trigonal ZnCd3Se4 (space group P3m1) by GW (G0W0@HSE06) => calculated band gap 1.88 eV
trigonal Mg4Hg2SeTe5 (space group P3m1), uniaxial strain ε = -0.8% along [11-20] by HSE => calculated band gap 0.68 eV
tetragonal InAgGeS4 (space group I-4) by LC-ωPBE => calculated band gap 7.64 eV
orthorhombic potassium aurate (space group Cmcm) by optPBE-vdW => calculated band gap 1.34 eV
hexagonal PdYP (space group P63/mmc), (0001) in-plane biaxial strain of +1% by HSE => calculated band gap 0.00 eV
cubic AgLa5S8 (space group F-43m) by HSE => calculated band gap 3.11 eV
monoclinic AlSc3N4 (space group C2/m) by LC-ωPBE => calculated band gap 6.16 eV
rhombohedral Al3GaNAs3 (space group R3m) by HSE => calculated band gap 0.00 eV